Computed values

According to r2SCAN meta-GGA, a Zn atom (bonded to 5 O; 3.55 Å from the defect) at an O vacancy holding one H (charge +1; as H on metal; the missing O was bonded to 2 In and 1 Zn; nearest metals In at 2.0 Å, In at 2.1 Å, Zn at 2.2 Å, Zn at 3.1 Å and Ga at 3.2 Å) in amorphous InGaZnO4 of low density (5.24 g/cm³) (remark: such values missed their lab check; a learned potential made the glass) has a quadrupole coupling C_Q of ⁶⁷Zn of -27.9 MHz and a field-gradient asymmetry η of 0.13.